Simulation summary

When C4N2S2BrCl [Pnma, #62] is calculated with r²SCAN+rVV10, the nearest neighbours (C–N) is 1.16 Å, the nearest neighbours (C–C) is 1.37 Å, the nearest neighbours (N–S) is 1.62 Å, the nearest neighbours (C–Cl) is 1.71 Å, the nearest neighbours (C–S) is 1.74 Å and the nearest neighbours (C–Br) is 1.90 Å.
When SrCeVO4 [I4mm, #107] is calculated with r²SCAN+U, the nearest neighbours (V–O) is 1.93 Å, the nearest neighbours (Ce–O) is 2.29 Å and the nearest neighbours (Sr–O) is 2.41 Å.
When ZnNiAs2O7 [P21/c, #14] is calculated with r²SCAN+U, the nearest neighbours (As–O) is 1.65 Å, the nearest neighbours (Ni–O) is 1.97 Å and the nearest neighbours (Zn–O) is 2.03 Å.
We ran r²SCAN+rVV10 on Rb2Ag2UTe4 [C2/m] and found that its nearest neighbours (Ag–Te) is 2.81 Å, its nearest neighbours (U–Te) is 3.07 Å and its nearest neighbours (Rb–Te) is 3.62 Å.